Calculated properties

electron-induced dipolar dissociation of gaseous SiF2(NH3) into F⁻ and SiF(NH3)⁺ by CCSD(T)//ωB97X-D3(BJ) (remark: not checked against measurements) → thermodynamic energy threshold E_thr at 0 K 9.09 eV
reaction MgI(OH)(g) + e⁻ → Mg(OH)⁻(g) + I(g) by B2GP-PLYP-D3(BJ)//ωB97X-D3(BJ) (remark: not checked against measurements) → thermodynamic energy threshold E_thr at 0 K 2.38 eV
gas-phase ion-pair formation e⁻ + RhMe2 → RhMe⁺ + CH3⁻ + e⁻ by r2SCAN-D4//ωB97X-D3(BJ) (remark: not checked against measurements) → thermodynamic energy threshold E_thr at 0 K 10.47 eV
dissociative ionization of gaseous NHBr into NBr + H⁺ + 2 e⁻ by electron impact by B2GP-PLYP-D3(BJ)//ωB97X-D3(BJ) (remark: not checked against measurements) → thermodynamic energy threshold E_thr at 0 K 16.92 eV